Within a constant relaxation time in r²SCAN with spin-orbit coupling, chalcopyrite copper gallium ditelluride (temperature: 300, doping: 20) is found to have an n-type Seebeck coefficient S (CRTA, n = 10²⁰ cm⁻³, T = 300 K) of -95 μV/K and a Seebeck coefficient at 300 K and a hole concentration of 10²⁰ cm⁻³ in the constant relaxation time approximation of 89 μV/K.